First-principles data

GeRb2Se3 in C2/m | r2SCAN+rVV10 | calculated least direct gap: 1.92 eV
BaLaCuTe3 in Cmcm | HSE06 | calculated least direct gap: 1.64 eV | calculated band gap with spin-orbit coupling: 1.12 eV